We ran r2SCAN meta-GGA on SrCa3Ag4 (space group Pmm2) and found that its reflectance (450 nm) is 65 %, its reflectance (550 nm) is 67 %, its reflectance (633 nm) is 69 % and its reflectance (650 nm) is 69 %.

When tetragonal Au2YSr (space group P4/mmm) is calculated with r2SCAN meta-GGA, the reflectance (450 nm) is 31 %, the reflectance (550 nm) is 38 %, the reflectance (633 nm) is 55 % and the reflectance (650 nm) is 58 %.